Computed values

- low-density amorphous structure of InGaZnO₄ at 4.75 grams per cubic centimetre, Zn atom (bonded to 4 O; 3.05 Å from the defect) at interstitial H (charge -1; as a hydroxyl; nearest metals Zn at 2.5 Å, In at 2.6 Å, Zn at 2.6 Å, In at 3.0 Å and Zn at 3.0 Å): HSE06 on r²SCAN geometries (remark: such values missed their lab check; a learned potential made the glass; it may ionize in a larger cell; metals trap two of the electrons, and in HSE06 such forms are almost never as stable as charge +1) ⁶⁷Zn quadrupolar coupling constant C_Q -23.0 MHz